Simulation summary

We ran r2SCAN on the P-4m2 phase of Si3Ge with vanadium substituted for 6.25% of its germanium atoms (7.5×10²⁰ dopants per cm³) (ordered alloy, periodic array of neutral dopants, at the undoped r2SCAN lattice, no spin-orbit coupling) (remark: not checked against measurements) and found that its energy of the conduction valley at 0.33 of the way from Γ to Z relative to the band edge (undoped host) is 0.189 eV.